Within rev-vdW-DF2, a neutral H interstitial in Pt4Au5 [#139] (27-atom simulation cell) is found to have a density of states within about 0.4 eV of the Fermi level of 0.718 states/eV per atom.
Within SevenNet-0 (machine-learned potential), Co4Se7S [R3] is found to have a bulk modulus of 111 GPa.
A Pt dopant on a Fe site (site 3 of 4) in Mg3NbFe8 [#8] (1-in-24 replacement) was studied in r2SCAN meta-GGA, where its lattice constant a equals 8.604 Å, its lattice constant b equals 4.922 Å, its lattice constant c equals 8.510 Å, its mean distance from the doped site to its 6 nearest neighbours equals 2.550 Å and its change in volume per atom equals 1.269 %.
Within DFT (PBEsol), an In dopant on a Cd site (site 2 of 2) in Cd3ZnS4 [#115] (1-in-12 replacement) is found to have a substitution energy of 0.86 eV.